ZnGe2Se3 in R3m by r²SCAN+rVV10 => theoretical E_gap 1.08 eV
lutetium gallium zirconium fluoride Lu₃GaZr₂F₂₀ in P1 by hybrid DFT (HSE06) => theoretical E_gap 8.44 eV
double perovskite Cs2AgInF6 in Fm-3m by hybrid DFT (HSE06) => theoretical E_gap 4.09 eV
Na₃HO in R3c by hybrid DFT (HSE06) => theoretical E_gap 3.90 eV
nickel rhodium hydride NiRhH₂ in C2/m by DFT (PBEsol) => theoretical E_gap 0.00 eV
beryllium aluminum telluride Be₂Al₂Te₅ in Imm2 by DD-r²SCANH with spin-orbit coupling => theoretical E_gap 1.75 eV
ScTeCl in C2/m by hybrid DFT (HSE06) => theoretical E_gap 1.30 eV
TlAsTe₂ in Cc by hybrid DFT (HSE06) => theoretical E_gap 1.31 eV; vs experimental value: TlAsTe2 (amorphous): optical gap = 0.62 eV (300 K)
tantalum niobium oxide TaNb₂O₃ in P6̄2m by DFT (r2SCAN) => theoretical E_gap 0.00 eV
Na2SnO2 in P21/c by hybrid DFT (HSE06) => theoretical E_gap 2.76 eV
BeSnF4 in P21/m by DFT (r2SCAN) => theoretical E_gap 4.92 eV
lithium magnesium chloride Li₂MgCl₄ in R3̄ by DFT (r2SCAN) => theoretical E_gap 6.11 eV